DFT results

Task: estimate the r2SCAN+rVV10 result for BH3 on fluorinated α-Al2O3(0001), bridging F density 15.3 × 10¹⁴ cm⁻² (intact molecule, surface coverage 0.73 nm^-2).
Answer: deformation energy of the surface 0.01 eV, distortion energy of the adsorbate, E_dist,ads 0.01 eV, interaction energy of adsorbate and substrate frozen in their adsorbed geometries -0.23 eV, adsorption energy contribution from nonlocal vdW correlation -0.11 eV, change in zero-point energy upon adsorption 0.07 eV and highest harmonic wavenumber of the adsorbate 2691 cm-1

Q: What does PBE0-D3(BJ)//ωB97X-D3(BJ) give for the gas-phase dissociative ionization e⁻ + La(iPr-fmd) → La⁺ + iPr-fmd + 2 e⁻ (iPr-fmd: N,N'-diisopropylformamidinato) (remark: not checked against measurements; a ground state's spin is unsure; an atom's spin-orbit lowering may be too small)?
A: The 0 K thermochemical limit for the reaction is 9.76 eV.